Computed values

Formula, System, Theory, Remark, "Energy of the transition state less that on the clean surface, both relative to the gas [eV]"
"loss of one O atom from adsorbed HCOOH to the Ir(111) surface, leaving CHOH* and O*, at a chlorine precoverage of 7.8 atoms per nm²", 1.03 nm² cell, optB88-vdW//rev-vdW-DF2, "the same calculation in rev-vdW-DF2 missed its lab check on clean surfaces' barriers; the layer rearranges into a higher form than its reference, and a lower one may exist; the search may have missed a lower arrangement of the layer; it binds differently on the clean surface", 1.08
reaction Ru(CH2CHCHCH2)(PhEt)* → Ru(CH2CHCHCH2)* + PhEt* on Ru(0001) precovered with 0.6 PhEt per nm², "1.59 nm² cell, PhEt: ethylbenzene", optB88-vdW//rev-vdW-DF2, the same calculation in rev-vdW-DF2 missed its lab check on clean surfaces' barriers; the clean surface was searched harder than the layer; the top lies below the separated reactants or products, -0.06